crystal  system  theory  cleavage energy E_cl [J/m²]
tetragonal plumbous oxide  2D form, 1 layer  DFT (LDA)  0.34